DFT results

Crystal  Symmetry  System  Method  Remark  Result
tetragonal ordered Hf0.5Ti0.5N  P4/mmm, No. 123  (110) facet  RPBE  -  adsorption energy of H by RPBE -0.22 eV; adsorption energy of OH by RPBE -1.576 eV; adsorption energy of H less that of OH by RPBE 1.36 eV
orthorhombic In2RhSm  Cmcm, No. 63  (010) facet  RPBE  -  adsorption energy of H by RPBE -0.06 eV; adsorption energy of S by RPBE -2.01 eV; adsorption energy of H less that of S by RPBE 1.95 eV
orthorhombic PtSc4Ge3  Pmm2, No. 25  (001) facet, slab: large  RPBE  -  adsorption energy of H by RPBE -0.12 eV; adsorption energy of NH2 by RPBE -0.74 eV; adsorption energy of H less that of NH2 by RPBE 0.62 eV
YGe5  Cmcm  (010) surface  RPBE  -  adsorption energy of H by RPBE 0.55 eV
monoclinic Hf5MgN6  C2/m, No. 12  -  RPBE  -  adsorption energy of H by RPBE -0.44 eV
hexagonal Ta5Si3N  P63/mcm, No. 193  (11-22) facet  RPBE  -  adsorption energy of H by RPBE -0.53 eV; adsorption energy of OH by RPBE -1.36 eV; adsorption energy of H less that of OH by RPBE 0.83 eV
hexagonal SnAg3Li3  P63/m, No. 176  -  RPBE  −0.17 eV and +0.09 eV on other faces  adsorption energy of H by RPBE -0.16 eV
Sc3IrC4  C2/m  (110) surface  RPBE  -  adsorption energy of H by RPBE -0.97 eV; adsorption energy of N by RPBE -0.72 eV; adsorption energy of H less that of N by RPBE -0.252 eV
monoclinic CuLiP  C2/m, No. 12  (001) facet, slab: large  RPBE  -  adsorption energy of H by RPBE -0.22 eV
cubic Fe13Ge3  Pm-3m, No. 221  (110) facet, slab: large  RPBE  -  adsorption energy of H by RPBE -0.676 eV
tetragonal Ag2SrSi2  I4/mmm, No. 139  (112) facet  RPBE  -  adsorption energy of H by RPBE -0.31 eV
PtGeTe  P213  (100) surface  RPBE  -  adsorption energy of H by RPBE -0.12 eV
trigonal Co3Fe2Si  P-3m1, No. 164  (01-12) facet, slab: large  RPBE  -  adsorption energy of H by RPBE -0.55 eV; adsorption energy of N by RPBE -0.32 eV; adsorption energy of H less that of N by RPBE -0.226 eV
cubic Al7Cu16Zr6  Fm-3m, No. 225  (110) facet  RPBE  -  adsorption energy of H by RPBE -0.911 eV; adsorption energy of CO by RPBE -2.66 eV; adsorption energy of H less that of CO by RPBE 1.75 eV
cubic ruthenium dioxide  Pa-3, No. 205  (111) facet  RPBE  -  adsorption energy of H by RPBE -0.80 eV; adsorption energy of CO by RPBE -1.002 eV; adsorption energy of H less that of CO by RPBE 0.20 eV
NdIrIn2  Cmcm  (010) surface  RPBE  -  adsorption energy of H by RPBE -0.20 eV; adsorption energy of S by RPBE -1.87 eV; adsorption energy of H less that of S by RPBE 1.66 eV